Simulation summary

## amorphous In-Ga-Zn oxide (In:Ga:Zn = 1:3:2), O atom (bonded to 2 Ga and 1 Zn at 1.84 to 1.97 Å) (the higher in coupling of 2 such), defect-free, quenched sample 3
r²SCAN results
remark: such values missed their lab check; a learned potential made the glass
¹⁷O quadrupole coupling constant (C_Q): 4.42 MHz
electric-field-gradient (EFG) asymmetry η: 0.85

## Ti–O bond cleavage in Ti(OH)3-OTi(OH)3 (TiO2 cluster model) by HF2⁻ and NH4⁺ in aqueous solution, 3 further explicit waters, etchant at 1 mol/L, its parts already together, a path on which the metal first binds the new group
ωB97M-V/C-PCM//B3LYP-D4 results
remark: this method missed its lab check; includes the metal's uptake of water; the metal may hold too few waters; forms with a further bridge, which can be much lower, were left out
Gibbs free energy change from the separated reactants to the product complex at 25 °C: -24.2 kJ/mol

## a 5-atom Au cluster on Mo(110), lowest form found, unreacted with the surface
r2SCAN+rVV10 results
remark: this method missed its lab check
average adatom–adatom binding energy per atom of the cluster, isolated-adatom reference (positive = attractive): 0.09 eV
energy per atom relative to the bulk metal: -0.41 eV
energy released per atom on forming the adsorbed cluster from free gas-phase atoms (positive if exothermic): 4.23 eV
E_3 + E_2 − E_N (adsorbed clusters, N the total number of atoms): 0.20 eV

## gas-phase dissociative ionization e⁻ + Se(iPr) → Se⁺ + iPr + 2 e⁻
ωB97M-V//ωB97X-D3(BJ) results
remark: not checked against measurements
thermodynamic threshold energy at 0 K: 12.24 eV

## zinc-blende InAs (F-43m), I on As's site
HSE results
r_min(I–In), charge state q = +2: 3.01 Å
off-center distance of the I dopant, charge state +2: 0.04 Å

## β-Ga2O3 (C2/m), interstitial H next to interstitial O, charge -1, C1 but nearly Cs symmetry, atom: the defect's O, with 1 H, 3 Ga and 3 O as neighbours
r²SCAN results
largest eigenvalue of the on-site force-constant matrix (all other atoms held fixed): 53.3 eV/Å²
intermediate principal value of the onsite force-constant tensor Φ_ii (all other atoms clamped): 23.8 eV/Å²
lowest eigenvalue of the single-atom Hessian (all other atoms frozen): 11.9 eV/Å²

## process HF + Ti(OH)3(OTi(OH)3) → TiF(OH)3 + Ti(OH)4 in the aqueous phase, undissociated molecules at 1 mol/L in pure water, no explicit solvent
LC-ωPBE-D3(BJ)/SMD//B3LYP-D4 results
remark: checked against only a few measurements; the continuum hydrates HF too weakly
change in Gibbs energy on reaction at 25 °C: -39.4 kJ/mol

## shorted BaTiO3 FeCAP (P4mm phase, (001) orientation) with SrO-terminated SrRuO3(001) on both sides, 21 cation planes thick, ending in TiO2, cubic perovskite SrRuO3 strained to fit the film, abrupt single-domain model
r2SCAN+rVV10 results
remark: this method missed its lab check; includes any change in the interface's bonding
electron barrier change ΔΦ_n upon polarization switching (away from the electrode minus toward it): 0.86 eV
change in electron barrier height on polarisation reversal (away from the electrode minus towards it, rescaled to a thick film): 1.23 eV
eff. screening length: 0.159 Å

## aqueous cleavage of the Si-O bond of SiF3-OB(OH)3⁻ (a cluster model of borosilicate glass) by water (helped by H3PO4), 3 further explicit waters, etchant at 1 mol/L, associative path
r2SCAN-D4/SMD//B3LYP-D4 results
remark: this method missed its lab check
Δ‡G at 25 °C (greatest increase from the reactants or any preceding local minimum): 25.5 kJ/mol
log10 of the per-bond transition state theory rate in s⁻¹ at 25 °C in 1 M etchant: 8.3

## HNMe2 adsorbed on Ge(100)-(2×1), with one H on each dimer atom, coverage 0.78 per nm², intact
r2SCAN+rVV10 results
shortest non-bonded adsorbate H to surface Ge distance: 3.03 Å

## amorphous Si28B6P4O75 (BPSG, 3 B : 2 P : 14 Si), reaction Si-O + HF → Si-F + H-O of one molecule with one Si-O bond, at one 1.61 Å bond picked for a low product, with the attacked Si bonded to 4 O, and the leaving O to 1 B and 1 Si at an angle of 130° to the bond
PBE0-D3(BJ) on r2SCAN+rVV10 geometries results
remark: the glass is a bond-switching model
calculated HOMO–LUMO gap at Γ of the initial molecule-free cell: 7.73 eV
calculated Γ-point band gap of the supercell in the pre-reaction complex: 7.76 eV
calculated E_g(Γ) at the transition state: 7.69 eV
calculated zone-center band gap of the reacted supercell: 7.67 eV

## H interstitial near the amorphous Hf0.5Zr0.5O2/amorphous SiO2 interface, 4.5 Å into the amorphous Hf0.5Zr0.5O2 from interface 1, bonded to 1 O at charge +2, bonded to 1 Hf + 1 Zr at charge -2
HISS results
remark: one site in one model; the H stays a proton, with its electrons on the stack's own atoms; the same calculation in HSE06 missed its lab check
effective correlation energy U for defect charge q = +1: 5.35 eV

## (110)-oriented silicon in which every top surface atom carries one H atom, etch step (*Si)(*SiH)SiF2 + HF(g) → (*SiH)SiF3 + *SiH (HF breaking the Si-Si back bond; once the site has reacted with 1 HF), 1.25 nm² cell
HSE06-D3(BJ)//r2SCAN+rVV10 with a CCSD(T) cluster correction results
remark: r2SCAN+rVV10 missed its lab check on barriers; a higher saddle may lie on the way
forward barrier from the adsorbed state: 1.56 eV
transition state energy E_TS referenced to the free reactants: 1.33 eV
energy barrier for the reverse reaction: 3.36 eV

## the Σ3 (110)/(114)[1-10] asymmetric tilt grain boundary in rock-salt ZrN
r²SCAN results
remark: not checked against measurements
work of separation from the relaxed surface energies of the pristine crystal: 3.59 J/m²
bulk W_sep on the GB planes: 4.88 J/m²

## adsorbed BNB on Ru(10-15)
RPBE//rev-vdW-DF2 results
remark: the same calculation in rev-vdW-DF2 missed its lab check
formation energy relative to BH3(g), NH3(g) and H2(g): -2.99 eV

## amorphous Al2O3 with 7.2 OH per nm², bis(ethylbenzene)molybdenum adsorbed on a full inhibitor layer of aniline (bound by aniline + OH* → C6H6N* + H2O; 4.5 per nm²), 1.11 nm² cell
transition-state theory on HSE06-D3(BJ)//r2SCAN+rVV10 results
remark: not checked against measurements; crowded by its periodic images; one patch of a glass that a learned potential made; the slab has a lower form; with estimated vibrations
Arrhenius desorption activation energy of the intact molecule at 250 °C: 0.70 eV
log10(k_des/s⁻¹) for molecular desorption at 150 °C: 10.0
log10(k_des/s⁻¹) for molecular desorption at 250 °C: 11.7
log10(k_des/s⁻¹) for molecular desorption at 350 °C: 12.7

## cubic platinum dialuminide (Fm-3m, #225), point defect V_Al
RPBE + dilute-defect thermodynamics with r2SCAN vibrations results
remark: the same calculation in r2SCAN missed its lab check on diffusion in compounds
base-10 logarithm of the equilibrium number of defects per lattice site at 400 °C in the stoichiometric compound: -13.1
log10 of the equilibrium defect concentration per lattice site at 400 °C with 0.2 at.% excess Al: -15.3
log10 of the equilibrium defect concentration per lattice site at 400 °C with 0.2 at.% excess Pt: -11.7

## reaction cyclo[CH2CH2CHCHCH]* → CpH* + H* on Si-terminated HfSi(210) (axes b < c < a)
harmonic transition-state theory on r2SCAN+rVV10//rev-vdW-DF2 results
remark: the same calculation in rev-vdW-DF2 missed its lab check on barriers
log10 of the rate constant of the forward reaction in s⁻¹ at 200 °C: 6.7
log10 of the rate constant of the forward reaction in s⁻¹ at 300 °C: 7.8
log10 of the rate constant of the forward reaction in s⁻¹ at 400 °C: 8.6
log10 k_b (s⁻¹ per site, unit coverages) at 300 °C: 7.7

## second intermediate in the aqueous cleavage of the P-O bond of PO(OH)2-OSi(OH)3 (a cluster model of phosphosilicate glass) by water, 3 further explicit waters, in pure water, associative path; at this point: adduct
B3LYP-D4/C-PCM results
P–O_LG distance (LG: leaving group): 1.702 Å

## cyclo[CCHCH(O)CHCH]_ads → cyclo[CCCH(O)CHCH]_ads + H_ads at the iridium (211) surface
optB88-vdW//rev-vdW-DF2 results
remark: the same calculation in rev-vdW-DF2 missed its lab check
barrier height from the adsorbed reactant to the transition state: 0.84 eV

## the gas-phase reaction BH2Br → BBr + H2
optB88-vdW//PBE0-D3(BJ) results
remark: not checked against measurements
ΔH_298K of reaction: 268.7 kJ/mol

## polar Pca2₁ phase of Hf0.5Zr0.5O2 with 12.5 cat.% Ce, (111) film at 0% biaxial strain, one quasi-random Hf14Zr14Ce4O64 cell, single domain, axis 1 the long one and 3 along the polarization as counted from fluorite
GGA-PBEsol results
remark: not checked against measurements
C44: 79 GPa
C55: 76 GPa
C66: 110 GPa

## zinc blende AlN doped with 8.33% Nd on the cation sites, stress-free, one quasi-random Al44Nd4N48 cell
HSE06 on r2SCAN+rVV10 geometries results
remark: this method missed its lab check; 4f levels left out
calculated VBM–CBM gap (counting any defect levels): 4.0 eV

## the (22-43)[1-100] symmetric tilt grain boundary in hcp Os
r²SCAN results
remark: this method missed its lab check
grain boundary formation energy: 2.683 J/m²
ΔV/A: 0.33 Å

## non-crystalline SiO2 with 4.1 surface OH groups per square nanometer, reaction O-[C5H13O2Si]* + HfI4 → O-HfI3* + [C5H13O2Si]I at a full inhibitor layer of trimethoxy(propyl)silane (bound by Si(nPr)(OMe)3 + H* → SiC5H13O2* + CH4O; 2.8 per nm²), 1.45 nm² cell
rev-vdW-DF2//r2SCAN+rVV10 results
remark: not checked against measurements; a higher saddle may lie on the way; an unconfirmed saddle; one patch of a glass that a learned potential made; the slab has a lower form
ΔE_TS (vs. separated reactants): 2.72 eV
activation energy E_a referenced to the adsorbed state: 3.17 eV

## Zn and Si co-doped wurtzite GaN (16.7% and 16.7% of cation sites, respectively), (0001) film at +2% biaxial strain, one quasi-random Ga32Zn8Si8N48 cell
LDA results
remark: not checked against measurements
a-axis lattice constant: 3.186 Å
lattice constant c: 5.041 Å

## amorphous oxide with a metal composition of In:Ga:Zn = 2:2:1, Ga atom (bonded to 4 O; 3.18 Å from the defect) at interstitial H (charge -1; as a hydroxyl; nearest metals Ga at 2.7 Å, Zn at 2.7 Å, In at 2.9 Å, In at 2.9 Å and In at 3.1 Å)
HSE06 on r2SCAN geometries results
remark: such values missed their lab check; a learned potential made the glass; metals trap two of the electrons, and in HSE06 such forms are almost never as stable as charge +1
⁷¹Ga quadrupole coupling constant (C_Q): -12.7 MHz

## β-Si3N4 (P63/m), Mn on Si's site, charge 0, spin 3/2, about Cs symmetry, nucleus: Si with 4 N at 1.72 to 1.74 Å, 3.07 Å from the atom with the most spin
HSE results
remark: the isotropic part lacks core polarization
²⁹Si A-tensor principal component of least magnitude: -1.73 MHz
²⁹Si hyperfine parameter A_2 (principal values ordered by magnitude): -2.28 MHz
²⁹Si HF tensor principal value A_ii (largest in magnitude): -3.83 MHz

## Zr(CH3NCH2) adsorbed on Si-terminated ZrSi2(021) (axes c < a < b)
r2SCAN+rVV10//rev-vdW-DF2 results
remark: the same calculation in rev-vdW-DF2 missed its lab check
formation energy taking Zr(s), CH4(g), NH3(g) and H2(g) as the reference states: 0.90 eV

## non-crystalline HfO2 with 6.7 surface OH groups per square nanometer, reaction [C4H9S]* + Hf(OtBu)4 → OtBu* + [C4H9S]Hf(OtBu)3 (Hf(OtBu)4 = tetrakis(tert-butoxo)hafnium) at a full inhibitor layer of butanethiol (bound by BuSH + OH* → C4H9S* + H2O; 3.3 per nm²), 1.19 nm² cell
HSE06-D3(BJ)//r2SCAN+rVV10 results
remark: not checked against measurements; one patch of a glass that a learned potential made; the separated products may be too high
reaction energy to the fully separated products, referenced to the separated reactants: 0.44 eV

## clean Cu(111), C atom (bonded to 2 H and 2 C) of intact adsorbed EtCOOH, coverage 1.14 per nm²
r2SCAN ΔSCF on r2SCAN+rVV10 geometries results
remark: not checked against measurements; the hole is probably overscreened in this small cell; a charge-transfer final state, so the main line may lie higher
core-level C 1s binding-energy shift (relative to C bonded to 2 H and 2 C in gaseous EtCOOH, after adding the adsorbate-free surface's work function): -0.34 eV
final-state (screening) part of the C 1s shift (relative to C bonded to 2 H and 2 C in gaseous EtCOOH, after adding the adsorbate-free surface's work function): -1.46 eV

## clean W(110), bis(cyclopentadienyl)dimethylhafnium adsorbed on a full inhibitor layer of acetylacetone (enol) (bound by Hacac → C5H7O2* + ½ H2; 2.7 per nm²), 1.48 nm² cell, gas at 10 Pa
transition-state theory on optB88-vdW//r2SCAN+rVV10 results
remark: not checked against measurements; with estimated vibrations
log10 of the equilibrium fractional coverage of the molecular (non-dissociated) precursor state at 250 °C, ignoring its reactions: -7.1